Simulation summary

Compound & Space group & Method & Mean Bader charge on nitrogen atoms [e] & Mean Bader charge on hydrogen atoms [e] & Mean Bader charge on lead atoms [e] & Mean Bader charge on carbon atoms [e] & Mean Bader charge on sulfur atoms [e] \\
\hline
C10H17N3PbS2 & P-1 & r²SCAN+rVV10 & -1.14 & 0.14 & 1.17 & 0.08 & -0.46 \\